Calculated properties

| Crystal | Space group | System | experimental value | Functional | Remark | Result |
|---|---|---|---|---|---|---|
| hexagonal SiC | P63mc, no. 186 | As_C at a triple Shockley stacking fault (3SSF) of type (5,3) on (0001), 4H polytype, Zhdanov notation read towards the Si face, charge state +1, referenced to its bulk cubic site on the lower-energy side of the polar fault | - | r²SCAN (VASP) | not checked against measurements; uncertain by about 0.01 eV from the potential step across the fault | site energy ΔE in a cubic stacking environment, 0.9 Å from the centre of the planar defect towards the cation-terminated face 0.235 eV; relative energy of the site in a cubic-stacked layer 1.6 Å from the fault centre towards the anion-terminated face 0.173 eV; segregation energy in a hexagonally stacked layer 3.5 Å from the fault centre towards the cation face 0.194 eV; relative energy of the site in a cubic-stacked layer 4.1 Å from the fault centre towards the anion-terminated face 0.109 eV; site energy at 14.2 Å from the fault center toward the anion face (hexagonal stacking) 0.000 eV |
| a 3-atom Re cluster on W(110) | - | lowest form found, unreacted with the surface | - | DFT-PBEsol | the same calculation in r2SCAN+rVV10 missed its lab check | cluster binding energy per atom vs. separated adatoms on the surface (positive = bound) 0.12 eV; E_detach (one atom to an isolated adatom) 0.41 eV; E_form per atom (vs. bulk metal) 1.04 eV; cluster binding energy per atom with respect to atoms in vacuum (> 0 if bound) 7.75 eV |
| reaction Al(iPr-amd)I* → Al(iPr-amd)* + I* on Al-terminated θ-CuAl2(001) | - | iPr-amd: N,N'-diisopropylacetamidinate | - | harmonic transition-state theory on rev-vdW-DF2 | this method missed its lab check on barriers | log10 of the forward rate constant in s⁻¹ at 200 °C 9.1; log10 of the forward rate constant in s⁻¹ at 300 °C 9.7; log10 of the forward rate constant in s⁻¹ at 400 °C 10.2; log10 of the reverse reaction rate per site in s⁻¹ at unit coverages and 300 °C 11.0 |
| gaseous InCpMe | - | name: (cyclopentadienyl)(methyl)indium | - | ωB97M-V//ωB97X-D3(BJ) | - | proportion of In 5s character in the extra electron's orbital at the rearranged anion geometry 34 %; proportion of C 2p character in the extra electron's orbital at the rearranged anion geometry 30 %; proportion of In 5p character in the extra electron's orbital at the rearranged anion geometry 24 %; proportion of C 2s character in the extra electron's orbital at the rearranged anion geometry 4 %; excess-electron orbital weight outside the occupied shells of the isolated atoms (rearranged anion) 4 %; square root of the mean-square radius of the rearranged anion's excess-electron orbital 2.2 Å |
| wurtzite AlN | P63mc, no. 186 | O-Ge pair (O(N)–Ge(Al)), energetically preferred configuration in each charge state | - | DFT-r2SCAN | the pair may not be bound; its two charges lie on unlike sites or axes; not checked against measurements | transition level ε(0/2+) measured from the VBM 2.47 eV; ∂(ε(+2/0) − E_VBM)/∂P 14 meV/GPa; shift per unit pressure of the (+2/0) trap depth measured from the conduction band edge, EC − ET 28 meV/GPa |
| a-Si3N4 surface bearing 4.3 NH2 groups and 4.3 NH groups per nm² | - | MoO2Br2 adsorbed on a full inhibitor layer of acetylacetone (enol) (bound by Hacac + NH2* → C5H7O2* + NH3; 3.4 per nm²), in-plane cell area 1.16 nm² | - | HSE06-D3(BJ)//r²SCAN+rVV10 | not checked against measurements; one patch of a glass that a learned potential made; the slab has a lower form | ΔE_ads for the molecularly adsorbed state (negative = stable) -1.02 eV |
| amorphous In-Zn-O with In:Zn = 1:5 | - | Zn atom (neighbours O at 1.90, 1.96 and 2.03 Å; H at 1.66 Å; nearest metal Zn at 2.71 Å; 1.66 Å from the defect) at interstitial H (charge -1; as H on metal; nearest metals Zn at 1.7 Å, Zn at 1.9 Å, In at 2.5 Å, Zn at 2.6 Å and Zn at 2.7 Å) | - | r²SCAN ΔSCF | not checked against measurements; a learned potential made the glass; usually not the lowest form at this charge; without the cell's charged background, about 0.2 eV higher per unit of positive charge | Zn 2p BE shift vs. mean Zn BE of the defect-free film -0.36 eV |
| amorphous InGaZnO4 of low density (4.75 g/cm³) | - | 24 In atoms, defect-free, quenched sample 4 | - | r²SCAN with semicore states | such values missed their lab check, which had only other elements; a learned potential made the glass | avg. ¹¹⁵In QCC magnitude (C_Q, all sites) 255 MHz; magnitude of the ¹¹⁵In quadrupole coupling constant C_Q averaged over the 4 atoms with 4 O nearest neighbors 287 MHz; magnitude of the ¹¹⁵In quadrupole coupling constant C_Q averaged over the 19 atoms with 5 O nearest neighbors 253 MHz |
| I + Ta system (two neutral atoms in free space) | - | lowest-lying state found, measured from the free-atom dissociation limit | - | scalar-relativistic Hartree-Fock | not checked against measurements | interaction energy ΔE_int at 0.4 Å 8377.1 eV; interaction energy ΔE_int at 0.45 Å 5783.2 eV; interaction energy ΔE_int at 0.5 Å 4126.3 eV; interaction energy ΔE_int at 0.6 Å 2259.4 eV; interaction energy ΔE_int at 0.7 Å 1296.2 eV; interaction energy ΔE_int at 0.8 Å 770.5 eV |
| Co single atom + V_S(top) + V_S(bottom), nearest pair, in free-standing 1T-SnS2 monolayer | - | adatom at its adsorption site, supercell with 46 sheet atoms | - | r²SCAN+rVV10 | - | highest occupied eigenvalue aligned to the electrostatic vacuum potential on the atom's side -5.78 eV; lowest unoccupied eigenvalue aligned to the electrostatic vacuum potential on the atom's side -5.16 eV |
| a-SiO2 | - | reaction Si-O + HF → Si-F + H-O of one molecule with one Si-O bond, at the bond with the most stable TS found | - | r²SCAN+rVV10 | barely checked against measurements; a learned potential made the glass; probably about 0.2 eV too low, to judge by coupled cluster on molecules | reaction barrier measured from the molecule's most stable state beside the bond 0.90 eV |
| Pt | Fm-3m | - | a = 3.923 Å (fcc, 298 K, X-ray diffraction) | DFT-r2SCAN | a lower, probably false magnetic state was set aside | cell length a 3.940 Å |
| bare NiAl(110) | - | Cl atom (in CH3Cl2Si; bonded to Si; one of 2 alike) of reacted SiMeCl3 (split into CH3Cl2Si (on Ni) and Cl (on Al and Ni)), coverage 1.08 per nm² | - | r²SCAN+rVV10 | other products may be lower | d_Cl-Si 2.15 Å; Δz above the uppermost heavy atom of the adsorbate-free surface 2.8 Å |
| Si(100)-(2×1), with one H on each dimer atom | - | band of the skeletal bend at CH bonded to two C and Ru (mixed with the antisymmetric Ru-C stretch of CH bonded to two C and Ru; 2 modes per cell) at the reacting site after the step Si-H* + RuCp2 → Si-Ru(C5H5)* + CpH, 1.2 nm² cell | - | rev-vdW-DF2 | not checked against measurements; the product may have lower forms | IIR per cell (E ⊥ surface) 0.9 km/mol |
| a-In–Ga–Zn–O with cation ratio In:Ga:Zn = 1:1:4 | - | 10 O atoms (those within 4 Å of the defect) at interstitial H (charge -1; as H on metal; nearest metals Ga at 1.6 Å, In at 2.2 Å, Zn at 2.5 Å, In at 3.4 Å and Ga at 3.5 Å) | - | DFT-r2SCAN | not checked against measurements; a learned potential made the glass; usually not the lowest form at this charge; includes a lasting rearrangement of the glass; without the cell's charged background, about 0.2 eV higher per unit of positive charge | mean initial-state O 1s core-level shift (CLS) in binding energy vs. the same atoms without the defect -0.03 eV |
| monoclinic HfO2 | P21/c | C on O's site next to interstitial Cu, charge -1, at a 4-fold site of O, C1 symmetry | - | HSE06 at r²SCAN's lattice | - | length of the defect's C-Cu bond 1.927 Å |